At the r²SCAN level, NbGeSb (No. 129) shows a theoretical density of 8.30 g/cm3, an energy above the convex hull of competing phases of -47 meV per atom, an atomisation energy per atom of 4.64 eV per atom and a DOS at EF of 0.23 per eV per atom. According to r2SCAN, for the best-conducting or the mean polarisation, Fe6Al2C (No. 123) (remark: above a zero of ε1 at 0.40 eV that is too damped to count) has a lowest plasmon energy for the most conductive or the average polarisation of 18.04 eV. According to r²SCAN, NaHf3N4 (No. 194) has a theoretical density of 10.32 g/cm3, an energy above the convex hull of competing phases of 33 meV per atom, an atomisation energy per atom of 6.61 eV per atom and a DOS at EF of 0.15 per eV per atom. At the r2SCAN+U with independent particles and r2SCAN+U's gap level, spinel CdFe2O4 shows an ion-clamped dielectric constant within the independent-particle approximation (IPA) of 5.33, an absorption coefficient at 589 nm of 0.00 per μm and a theoretical maximum solar cell efficiency for a film 30 nm thick of 6.5 %. According to r²SCAN, ScZnAl2 (No. 123) has an E_form of -0.45 eV per atom. According to HSE, GeSe (No. 63) has a calculated energy gap of 0.00 eV. In the lab, GeSe (Pnma) shows a band gap of 1.08 eV (indirect). At the r²SCAN level, LaMg4Ni (No. 189) shows a shear modulus μ of 23 GPa and a Young's modulus of 60 GPa. At the r2SCAN+rVV10 level, the (0001) face of GeAs3Se6 (No. 146) shows a surface energy per unit area of 0.19 J/m2. At the the Boltzmann equation for a metal (on r2SCAN's electron-phonon coupling, with PBEsol's spin-orbit correction) level, CaAu4Cd2 (No. 139) shows an electron mean free path λ at 300 K (r2SCAN, with any SOC correction) of 12.3 nm, a ρph(300 K) from r2SCAN with any SOC correction of 15.38 uOhm cm, a 300 K resistivity of 8-nm-wide square nanowires from r2SCAN, corrected for spin-orbit interaction where applicable of 32.3 uOhm cm, an electron mean free time in the Drude model at 300 K of 11.5 fs, a r2SCAN electrical resistivity anisotropy ratio (max/min, including any SOC correction) of 1.42 and a phonon-limited resistivity at 300 K along the most conductive direction (r2SCAN, with any spin-orbit correction) of 13.87 uOhm cm. According to r²SCAN, the (102) face of SmNiSb2 (No. 129) (no spin) has a surface energy per unit area of 0.92 J/m2. At the anisotropic Eliashberg theory in r2SCAN level, Ti3Ga2Al3 (No. 47) shows a r2SCAN superconducting critical temperature from the anisotropic Eliashberg equations with any spin–orbit coupling (SOC) correction applied of 0.0 K. According to r2SCAN+rVV10, Cs3BiO3 (No. 198) has a shear modulus μ of 8 GPa and a Young's modulus of 21 GPa. According to AMSET without the carriers' screening of phonons (r2SCAN's bands fitted to HSE06's, with spin-orbit coupling), MgBeSn2As4 (No. 82) has an AMSET thermopower at n = 10¹⁹ cm⁻³ and T = 900 K of -345 μV K⁻¹, a 1/τ_POP (electrons, pure crystal, 900 K) of 47.3 per ps and a relative contribution of polar optical phonons to electron scattering in the pure crystal at 900 K of 89 %. According to HSEsol, Pb2TeBr2 (No. 62) has a mean atomic volume of 32.2 Å³/atom. According to Boltzmann equation in r2SCAN, Zn2PN3 (Cmc21) has a Wigner coherence term as a fraction of the total lattice thermal conductivity at 300 K (r2SCAN, Boltzmann transport) of 0.64 %, a κL anisotropy (max/min) at 300 K from the r²SCAN phonon BTE of 1.25, a minimum over directions of the lattice thermal conductivity κl at 300 K from r2SCAN Boltzmann transport of 27.01 W m⁻¹ K⁻¹, a r2SCAN BTE mode-averaged phonon linewidth normalized by frequency at 300 K of 1.06 % and an avg. lattice thermal conductivity (LTC) at 300 K with the r2SCAN meta-GGA of 30.2 W m⁻¹ K⁻¹. According to r2SCAN+rVV10, InSnS3 (No. 148) has a total magnetic moment per atom of 0.00 μB/atom. At the HSE level, CuGa2AsSe2 (No. 119) shows a κph at 300 K along the most thermally conductive direction, from the BTE at the HSE06 level of 9.75 W m⁻¹ K⁻¹. At the r²SCAN level, LaMnPN (P4/nmm) shows a total magnetic moment per atom of 0.47 μB/atom. At the r²SCAN level, Zr5S7 (No. 2) shows a total magnetic moment per atom of 0.00 μB/atom. According to r²SCAN, LiHoSe2 (No. 166) (remark: 4f moments left out) has a total magnetic moment per atom of 0.00 μB/atom. At the r²SCAN level, Ti2WTc (Fm-3m) shows an E_form of -0.15 eV per atom. At the DD-r2SCANH with spin-orbit coupling level, Cd4O3(OH)2 (No. 164) shows a bandgap difference (lowest direct − fundamental, DD-r2SCANH) of 0.00 eV. At the r²SCAN level, the (013) face of Pd2Zn (No. 62) shows a workfunction of 4.73 eV. At the r2SCAN+rVV10 level, C14 HfAl2 shows a spin polarization P of the electric current (P < 0 for minority spin) of 0.00 %, a root-mean-square Fermi speed ⟨v_F²⟩^(1/2) of 3.25 10⁵ m/s, a minimum plasma frequency over all directions of 2.12 eV, a resistivity–mean free path product of 39.5 10⁻¹⁶ Ω m², a ρλ figure of merit along the optimum axis of 39.3 10⁻¹⁶ Ω m² and a resistivity × electron MFP, worst axis of 39.9 10⁻¹⁶ Ω m².